When a Cu-on-Zn substitution in FeZnO3 in R-3 (1 in every 8 substituted) is calculated with DFT (r2SCAN) (remark: doubtful: the cells may differ in a second way, such as a distortion that only some of them made, so their differences needn't come from the stated change), the mean dopant-site bond length (CN = 3) is 2.007 Å.
When a neutral P vacancy (site 4 of 6) in InGa4BP6 in P1 (24-atom cell, from the pure elements) is calculated with DFT (PBEsol), the defect formation enthalpy ΔHf is 2.37 eV.
When the (101) surface plane of BaRuP in P4/nmm (14.9 Å slab) is calculated with r²SCAN+SOC, the work function Φ is 3.15 eV.
When Zr substituting for Sc (12-fold site) in Y2Sc2O in P4/mmm (1 in 12) is calculated with r²SCAN+SOC, the density of states N(E) averaged over approximately EF ± 0.4 eV is 1.051 states/eV per atom.